Calculated properties

## clean Si(001)-(2×1) apart from the reaction site, reaction SiHCl2* → SiHCl* + Cl* (decomposition of an adsorbed fragment; the group's Cl moves to a surface Si atom that is three or more bonds from its site, and its Si atom bonds to a surface Si atom that is two bonds from its site) at the two atoms of one dimer (Si-SiHCl2 and Si-H), slab model with a 2.36 nm² lateral cell
rev-vdW-DF2//r2SCAN+rVV10 results
remark: r2SCAN+rVV10 missed its lab check on barriers; a state with two lone dangling bonds may have a lower, spin-polarized form
barrier height with respect to the start of the path: 0.61 eV
ΔE‡_rev: 0.95 eV
overall reaction barrier, maximum energy rise from any state to a subsequent state: 0.61 eV

## methylated a-SiO$_2$ (SiOCH model) with 2.8 Si-CH$_3$ and 1.4 OH per nm², reaction O-H* + Ru(chd)(CO)3 → O-Ru(CO)3(chd·H)* (Ru(chd)(CO)3 = tricarbonyl(1,3-cyclohexadiene)ruthenium), 1.45 nm² of surface per supercell
HSE06-D3(BJ)//r2SCAN+rVV10 results
remark: r2SCAN+rVV10 missed its lab check on barriers; one patch of a glass that a learned potential made; the slab may have a lower form
activation barrier from the adsorbed state: 1.33 eV
apparent barrier (transition state vs. separated reactants): 0.59 eV

## β-Si$_3$N$_4$(0001) surface with 6.0 NH$_2$ and 6.0 NH groups per nm², etch step (*N)2(*NH)Si(NH2) + HBr(g) → (*N)2(*NH)SiBr + NH3(g) (HBr replacing NH2), periodic surface cell, 1.50 nm² in area
ωB97M-V//r2SCAN+rVV10 with a CCSD(T) cluster correction results
remark: r2SCAN+rVV10 missed its lab check on barriers; a higher saddle may lie on the way; the saddle covers only a later part of the step
reaction barrier with respect to the path's starting point: 1.95 eV
energy of the transition state relative to the isolated reactants: 0.94 eV